{"compound": "MoRu2IrAl2", "space_group": "I4mm", "method": "r²SCAN", "remark": "doubtful", "energy of mixing from MoIr3Al2 and MoRu3Al2 in the P4/mmm structure [meV/atom]": -22.26}
{"compound": "Mo2RuIr5Al4", "space_group": "I4/mmm", "method": "r²SCAN", "remark": "doubtful", "energy of mixing from MoIr3Al2 and MoRu3Al2 in the P4/mmm structure [meV/atom]": -16.69}